Calculated properties

LDA on r2SCAN+rVV10 geometries run on zero-bias MIM junction of FE Hf0.5Zr0.5O2(111) (Pca2_1) with Ru(0001) on both sides, thickness 6 cation planes, ordered alloy, hcp Ru electrodes strained onto the film, abrupt single-domain, P with respect to cubic fluorite, top interface with its first electrode layer replaced by Ta, P directed away from the top (remark: not checked against measurements; an electrode reconstructed) finished: internal electric field along the film normal (positive along the polarization) = 4.7 MV/cm
LDA on r2SCAN+rVV10 geometries run on shorted capacitor with Ta-ended TaN(111) electrodes on both sides of monoclinic (P21/c) HfO2 (001), 8 cation planes thick, clamped to the polar phase's lattice, twofold axis a along the polar phase's long axis, rock-salt TaN strained to fit the film, abrupt single-domain model (remark: not checked against measurements) finished: magnitude of the normal component of the electric field within the film = 0.0 MV/cm
r2SCAN+rVV10 run on a shorted capacitor of tetragonal (P4mm) PbZr0.5Ti0.5O3 (001) between TiC(001) electrodes, 17 cation planes thick, ending in PbO, ordered alloy, rock-salt TiC strained to fit the film, abrupt single-domain model (remark: not checked against measurements; the electrode is strained by up to 7.7%; a band edge is near the Fermi level in r2SCAN+rVV10, so carriers may spill into the film) finished: internal electric field along the film normal (positive along the polarization) = -4.2 MV/cm
LDA on r2SCAN+rVV10 geometries run on zero-bias MIM junction of FE ZrO2(001) (Pca2_1) with W(110) on both sides, 8 cation planes thick, bcc W strained to fit the film, abrupt single-domain model, polarization counted from cubic fluorite, with 1 O removed for each outermost cation at its top interface, polarized away from the top interface (remark: not checked against measurements) finished: internal electric field along the film normal (positive along the polarization) = 3.3 MV/cm
RPBE on r2SCAN+rVV10 geometries run on (100) slab of the tetragonal P42/nmc polymorph of ZrO2 between short-circuited Ni(001) capacitor plates, 8-cation-layer film on the polar-phase lattice, indexed pseudocubically, 4-fold axis in the plane parallel to the polar phase's long axis, fcc Ni coherently strained to the film, sharp interfaces, monodomain (remark: not checked against measurements) finished: magnitude of the normal component of the electric field within the film = 0.0 MV/cm
RPBE on r2SCAN+rVV10 geometries run on a shorted capacitor of monoclinic (P21/c) Hf0.5Zr0.5O2 (001) between O-ended RuO2(100) electrodes, 8 cation planes thick, ordered alloy, clamped to the polar phase's lattice, twofold axis a along the polar phase's long axis, rutile RuO2 strained to fit the film, abrupt single-domain model (remark: not checked against measurements) finished: magnitude of the normal component of the electric field within the film = 0.0 MV/cm
TASK on r2SCAN+rVV10 geometries run on zero-bias MIM junction of FE Hf0.5Zr0.5O2(001) (Pca2_1) with W(110) on both sides, 8 cation layers thick, ordered alloy, bcc W strained to match the film, abrupt interfaces, single domain, polarization relative to cubic fluorite, 1/2 extra F per outermost cation at the top interface, P pointing toward that interface (remark: not checked against measurements) finished: internal electric field along the film normal (positive along the polarization) = 3.5 MV/cm
LDA on r2SCAN+rVV10 geometries run on shorted capacitor of wurtzite Al0.67Sc0.33N (0001) on Pt(111) and under Ti(0001), 8 cation planes thick, ordered alloy with zigzag chains of the rarer cation, fcc Pt and hcp Ti strained to fit the film, single domain, polarized away from the top interface (remark: not checked against measurements; an electrode reconstructed; an interface reacted) finished: internal electric field along the film normal (positive along the polarization) = 6.1 MV/cm
LDA on r2SCAN+rVV10 geometries run on shorted metal-ferroelectric-metal structure of Pca2_1 Hf0.5Zr0.5O2(001) with Ta-terminated TaN(111) as top and bottom electrodes, 8 cation planes thick, ordered alloy, rock-salt TaN strained to fit the film, abrupt single-domain model, polarization counted from cubic fluorite, with 1 O added for each outermost cation at its top interface, polarized toward the top interface (remark: not checked against measurements; an electrode reconstructed) finished: internal electric field along the film normal (positive along the polarization) = -1.0 MV/cm
RPBE on r2SCAN+rVV10 geometries run on a shorted capacitor of polar (Pca21) Hf0.5Zr0.5O2 (001) between Ti-ended TiN(111) electrodes, 8 cation planes thick, ordered alloy, rock-salt TiN strained to fit the film, abrupt single-domain model, polarization counted from cubic fluorite, with 1/2 O added for each outermost cation at its top interface, polarized away from the top interface (remark: not checked against measurements; the film became distorted at an interface) finished: internal electric field along the film normal (positive along the polarization) = -2.1 MV/cm
r2SCAN+rVV10 run on tetragonal P4mm PbZr0.5Ti0.5O3(001) ferroelectric capacitor with Au(001) electrodes under short-circuit boundary conditions, 17 cation planes thick, ending in PbO, ordered alloy, fcc Au strained to fit the film, abrupt single-domain model (remark: not checked against measurements) finished: internal electric field along the film normal (positive along the polarization) = -3.5 MV/cm
TASK on r2SCAN+rVV10 geometries run on zero-bias MIM junction of FE ZrO2(111) (Pca2_1) with Ru(0001) on both sides, 6 cation planes thick, hcp Ru strained to fit the film, abrupt single-domain model, polarization counted from cubic fluorite, with 1/2 F added for each outermost cation at its top interface, polarized toward the top interface (remark: not checked against measurements; rough, as the potential in the film isn't linear; the film became distorted at an interface) finished: internal electric field along the film normal (positive along the polarization) = 1.6 MV/cm
self-consistent HSE06 on r2SCAN+rVV10 geometries run on zero-bias MIM junction of FE HfO2(001) (Pca2_1) with Re(0001) on both sides, 8-cation-layer monodomain film, sharp interfaces, hcp Re electrodes strained to the film lattice, P referenced to cubic fluorite (remark: not checked against measurements; the electrode is strained by up to 5.3%; a hybrid is unreliable in the metal) finished: internal electric field along the film normal (positive along the polarization) = 8.5 MV/cm
r2SCAN+rVV10 run on shorted metal-ferroelectric-metal structure of Pca2_1 ZrO2(001) with Ti-terminated TiN(111) as top and bottom electrodes, 8 cation planes thick, rock-salt TiN strained to fit the film, abrupt single-domain model, polarization counted from cubic fluorite, with 1/2 O removed and 1/2 N added for each outermost cation at its top interface, polarized away from the top interface (remark: not checked against measurements; a band edge is near the Fermi level in r2SCAN+rVV10, so carriers may spill into the film) finished: internal electric field along the film normal (positive along the polarization) = -4.1 MV/cm
PBEsol on r2SCAN+rVV10 geometries run on wurtzite-phase AlN(0001) film with top and bottom HfN(110) electrodes shorted together, film: 8 cation layers, single domain, electrodes: cubic (B1) HfN strained to film, interfaces: abrupt (remark: not checked against measurements) finished: internal electric field along the film normal (positive along the polarization) = -5.7 MV/cm
RPBE on r2SCAN+rVV10 geometries run on TiC/ZnO/TiC stack in short circuit ((0001)-oriented wurtzite film, C-terminated (111) electrodes), film: 8 cation layers, single domain, electrodes: cubic (B1) TiC strained to film, interfaces: abrupt (remark: not checked against measurements; the electrode is strained by up to 5.7%; an electrode reconstructed; sensitive to the k-mesh; a band edge is near the Fermi level in r2SCAN+rVV10, so carriers may spill into the film) finished: internal electric field along the film normal (positive along the polarization) = 4.5 MV/cm
RPBE on r2SCAN+rVV10 geometries run on shorted MIM capacitor with a wurtzite Al0.67Sc0.33N(0001) dielectric and Mo(110) electrodes, 8 cation planes thick, ordered alloy with zigzag chains of the rarer cation, bcc Mo strained to fit the film, abrupt single-domain model, with 1/3 H added for each outermost cation at its top interface, polarized away from the top interface (remark: not checked against measurements) finished: internal electric field along the film normal (positive along the polarization) = 1.7 MV/cm
r2SCAN+rVV10 run on a shorted capacitor of polar (Pca21) ZrO2 (001) between Ta-ended TaN(111) electrodes, 8 cation planes thick, rock-salt TaN strained to fit the film, abrupt single-domain model, polarization counted from cubic fluorite (remark: not checked against measurements; an electrode reconstructed) finished: internal electric field along the film normal (positive along the polarization) = 4.3 MV/cm
r2SCAN+rVV10 run on tetragonal P4mm PbZr0.5Ti0.5O3(001) ferroelectric capacitor with Rh(001) electrodes under short-circuit boundary conditions, 16 cation planes thick, ending in (Zr,Ti)O2 below and PbO above, ordered alloy, fcc Rh strained to fit the film, single domain, polarized toward the top interface (remark: not checked against measurements; the electrode is strained by up to 6.0%) finished: internal electric field along the film normal (positive along the polarization) = -0.8 MV/cm